Simulation summary

According to r2SCAN with half a core hole, an O atom (neighbours Zn at 1.95 Å (which has 4 O), Zn at 1.95 Å (4 O), Zn at 2.02 Å (4 O), Zn at 2.04 Å (4 O); 3.45 Å from the defect) at an O vacancy (charge 0; the missing O was bonded to 1 In, 1 Ga and 1 Zn; nearest metals Zn at 1.4 Å, Ga at 1.7 Å, In at 1.9 Å, Zn at 2.8 Å and Zn at 3.4 Å) in low-density non-crystalline InGaZnO4 (mass density 5.53 g/cm³) (convolved with a 1 eV broadening function, energies calibrated on the observed peak of ZnO) (remark: not checked against measurements; a learned potential made the glass) has a cross section at the 1st of 4 maxima in the O K-edge NEXAFS spectrum of 1.06 Mb, an O K-edge XAS peak cross-section (peak 2 of 4) of 1.33 Mb, an absolute height of the 3rd of 4 oxygen K-edge absorption peaks of 0.82 Mb and a cross section at the 4th of 4 maxima in the O K-edge XANES of 0.55 Mb.